First-principles data

KNaAu2H6 (space group Cmme) | DFT (r2SCAN) | volume: 13.1 Å³ per atom
Cd(OH)Br (space group #62) | DFT (r2SCAN) | net moment: 0.00 μB per atom
RaPtSb (space group #187) | DFT (PBEsol) | phonon-limited resistivity at 300 K along the best direction: 41.95 μΩ cm | ratio of the highest to the lowest resistivity by direction: 12.46 | phonon-limited resistivity at 77 K by Ziman's formula: 14.00 μΩ cm | rise of the phonon-limited resistivity with temperature at 300 K: 0.34 % per K | Drude lifetime of the electrons at 300 K: 4.9 fs | plasma energy in PBEsol: 4.04 eV
Hf3SnC (space group #221), wavelength: 633, thickness: 10 | DFT (PBEsol) | least plasma energy over polarisations: 3.54 eV | ratio of the second-greatest to the greatest of the three principal plasma energies: 1 | plasmonic quality −ε1/ε2 at 633 nm: 0.00 | width of the hyperbolic range of photon energy: 0.00 eV | contrast of the reflectance between polarisations at 633 nm: 0 points
PmInTe2 (space group R-3m) | DFT (PBEsol) | rise of pressure for each kelvin at fixed volume and 300 K by PBEsol: 1.86 MPa/K | adiabatic warming under pressure at 300 K by PBEsol: 14.7 K/GPa
MgZr3P4 (space group Pm-3m) | DFT (r2SCAN) | phonon-limited resistivity at 300 K along the best direction in r2SCAN: 29.97 μΩ cm | ratio of the highest to the lowest resistivity by direction in r2SCAN: 1 | phonon-limited resistivity at 77 K by Ziman's formula in r2SCAN: 4.67 μΩ cm | rise of the phonon-limited resistivity with temperature at 300 K in r2SCAN: 0.37 % per K | Drude lifetime of the electrons at 300 K in r2SCAN: 6.7 fs | plasma energy in r2SCAN: 4.92 eV
NaAuTe (space group #194) | HSE06 with spin-orbit coupling | narrowing of HSE06's band gap by spin-orbit coupling: 0.00 eV
CuScSe2 (space group #156) | DFT (r2SCAN) | largest coupling of a longitudinal thickness vibration: 0.9 % | largest longitudinal piezoelectric strain coefficient: 5.5 pC/N | largest longitudinal piezoelectric stress coefficient: 0.46 C/m² | largest transverse coefficient e31,f of a clamped film: 0.38 C/m² | largest longitudinal piezoelectric voltage coefficient: 29.2 mV m/N | largest harvesting figure e31,f²/ε: 0.7 GPa
TbVO4 (space group #141) | DFT (r2SCAN) (remark: 4f moments left out) | net moment: 0.00 μB per atom
Ca2Si (space group P-3m1) | HSE06+D3 | volume: 27.1 Å³ per atom
Hf2Ru3Sb2 (space group #160) | DFT (PBE) | volume: 18.4 Å³ per atom
Hf4Zr4N (space group #156) | PBEsol, at 300 K with vibrations | volume at 300 K with vibrations by PBEsol: 20.20 Å³ per atom